crystal	symmetry	case	functional	remark	result
Si(100)-(2×1) with one NH₂ and one H coadsorbed on each dimer in a non-alternating arrangement along the row	-	C atom (in CHF2; bonded to H and 2 F, and to N of the surface) of reacted CF2 (turned into CHF2 (with H from the slab, on N)), θ = 0.85 nm⁻²	PBEsol ΔSCF on r²SCAN+rVV10 geometries	not checked against measurements; other products may be lower; less sure, as electrons probably drifted into a level that the hole pulls down	C 1s chemical shift referenced to the carbon atom bonded to 2 F in the free CF₂ molecule -3.83 eV
α-CaF₂	-	point defect Ba_Ca	DD-RSH-CAM	this charge state isn't settled	nearest-neighbour Ba–F distance, charge state +1 2.51 Å; Ba displacement from the ideal lattice site, charge state +1 0.07 Å; nearest-neighbour Ba–F distance, charge state -1 2.56 Å; Ba displacement from the ideal lattice site, charge state -1 0.13 Å; nearest-neighbour Ba–F distance, charge state -2 2.61 Å; Ba displacement from the ideal lattice site, charge state -2 0.01 Å
initially bare rutile GeO2(110), after adsorbing 0.9 HCl per nm²	-	1.07 nm² cell	r²SCAN+rVV10	from a provisional projection; sensitive to the slab's thickness	mean H-O ICOHP for added hydrogen bonded to 1 O -8.86 eV; ICOBI-derived mean bond order of H–O bonds formed by added H having 1 O in the first coordination shell 0.72
zinc-blende GaP	-	point defect Cu_Ga, charge 0, spin 1, about C3v symmetry, nucleus: Ga with 4 P at 2.36 to 2.38 Å, 3.81 Å from the atom with the most spin, mean of 6 alike	DD-PBE0 on HSE06 geometries	sensitive to the k-mesh	net unpaired spin inside the atomic Voronoi polyhedron 0.015 electrons
Pca2₁ ZrO₂ with 12.5% Ti on the cation sites	-	lattice-matched to the polar phase's (001) plane under 0% biaxial strain, own minimum-energy orientation, cation disorder from a single Zr₂₈Ti₄O₆₄ SQS	r²SCAN	not checked against measurements	min(a_pc, b_pc, c_pc) 5.030 Å; b_pc (a_pc ≤ b_pc ≤ c_pc) 5.074 Å; longest pseudocubic axis 5.295 Å
acidic W–O hydrolysis (cluster: WO₂(OH)-OWO₂OH, model for: WO₃, etchant: aq. H₃O⁺)	-	2 additional explicit water molecules, 1 M etchant, hydrolysis	r²SCAN-D4/SMD//B3LYP-D4	this method missed its lab check; in ωB97M-V/SMD it lies below a neighboring minimum, so is no barrier from that side; includes the metal's uptake of water; the metal may hold too few waters; forms with a further bridge, which can be much lower, were left out	ΔG_TS relative to the free reactants for W–O bond scission at 25 °C 21.3 kJ mol⁻¹
CO on Cl-terminated Ge(111), all top-layer Ge dangling bonds capped by Cl	-	associative (non-dissociative) adsorption at 0.80 nm⁻²	HSE06-D3//r²SCAN+rVV10	not checked against measurements	adsorption energy, negative when adsorption is favourable -0.10 eV
reaction Co(tmeda)Cl2* → Co(CH3N(CH3)CH2CHN(CH3)CH3)Cl2* + H* on Si-terminated CoSi2(111) precovered with 8.1 Cl per nm²	-	1.49 nm² cell, tmeda: tetramethylethylenediamine	harmonic transition-state theory on optB88-vdW//rev-vdW-DF2	the same calculation in rev-vdW-DF2 missed its lab check on clean surfaces' barriers; the barrier may be far too high, as the path may not begin at the reactant's lowest pose; the surface itself rearranges; may be too fast, as any rise to the separated fragments isn't counted	log10(s_r) at 300 °C, with s_r the reactive sticking coefficient without blocking by the layer -15.4
N/Cl anion-site codoped P21/c monoclinic ZrO₂ at 3.12% and 3.12% of anion sites respectively	-	unstrained Zr₃₂O₆₀N₂Cl₂ supercell	HSE06	not checked against measurements	computed band-gap energy (counting any defect levels) 5.0 eV
zircon-type HfSiO₄	-	Agᵢ migration, path: the lowest for long-range travel along one line, charge 0	PBEsol	a rival form or path lies close; the supercell may bias an open shell's anisotropy; not checked against measurements	lowest principal value of the elastic dipole difference, saddle point minus orientation-averaged ground state (positive = expansive) -3.7 eV; intermediate principal value of the saddle-point elastic dipole tensor relative to the orientation-averaged ground state (positive = expansive) 0.3 eV; largest eigenvalue of ΔP_ij = P_ij(saddle) − ⟨P_ij(ground state)⟩ averaged over orientations (positive for lattice expansion) 2.0 eV
InN (indium nitride)	P6₃mc	cleavage on the (10-10) plane, hexagonal wurtzite, split between atomic layers originally 2.05 Å apart, In and N in both surface layers	r²SCAN	-	cohesive stress at a rigid separation of 0.15 Å 15.8 GPa; cohesive stress at a rigid separation of 0.3 Å 23.0 GPa; cohesive stress at a rigid separation of 0.45 Å 25.1 GPa; cohesive stress at a rigid separation of 0.6 Å 24.5 GPa; cohesive stress at a rigid separation of 0.8 Å 21.7 GPa; cohesive stress at a rigid separation of 1.05 Å 17.1 GPa
amorphous indium zinc oxide with an atomic In:Zn ratio of 1:5	-	O atom (bonded to 4 Zn at 1.91 to 2.26 Å), no defects, quench #5	LAK on r²SCAN geometries	such values missed their lab check; a learned potential made the glass	¹⁷O quadrupolar coupling constant C_Q -2.01 MHz
single Pt adatom on Cu(110) with both in-plane lattice constants reduced by 1.5%	-	-	transition-state theory on PBEsol with r²SCAN+rVV10's prefactor	not checked against measurements	hopping rate per path in the easiest direction at 25 °C 4300 s⁻¹; hopping rate per path in the easiest direction at 100 °C 240000 s⁻¹; hopping rate per path in the easiest direction at 250 °C 2.2e+07 s⁻¹; hopping rate per path in the easiest direction at 400 °C 2.8e+08 s⁻¹
α-Al₂O₃ (0001) (hydroxylated, bridging OH: 15.3 nm⁻²)	-	Cl atom (in Cl2Ti; bonded to Ti; accepting an H bond from O; one of 2 alike) of the adsorbed product of the step O-H* + O-TiCl3* → (O)2TiCl2* + HCl (earlier: TiCl4 binds at O-H and loses Cl as HCl), θ = 0.73 nm⁻²	r²SCAN+rVV10	the product may have lower forms	Cl-Ti bond distance 2.39 Å; d(H···A) of the H-bond accepted from O 2.47 Å; vertical distance above the highest heavy atom of the adsorbate-free surface 2.7 Å
amorphous Y₂Si₂O₇ network	-	reaction Si-O + NH3 → Si-NH2 + H-O of one molecule with one Si-O bond, one site chosen for a low-lying TS, bond length 1.61 Å, attacked Si neighbors: 4 O, leaving O neighbors: 1 Si + 2 Y, angles to the bond: 120°, 130°	PBE0-D3(BJ) on r²SCAN+rVV10 geometries	the same calculation in r2SCAN+rVV10 missed its lab check on reaction energies; a learned potential made the glass; other bonds change too; the search is unsure in glasses with a metal; the attacked bond doesn't fully break	Δ_rE relative to the infinitely separated molecule and glass, negative if exoergic 0.30 eV
β-Ga₂O₃ (space group C2/m) doped with 1.6×10²¹ cm⁻³ Mn (4.17% substitution on the Ga sublattice)	-	periodic supercell, dopant charge state q = 0, site next to 6 O, undoped r2SCAN cell parameters, site point group m, SOC not included	TASK on r²SCAN geometries	not checked against measurements; another form is close in energy, and other methods may prefer it	total moment μ_tot per dopant 4 μB; Mn local moment 3.86 μB; magnetic moment on the atoms neighboring Mn -0.06 μB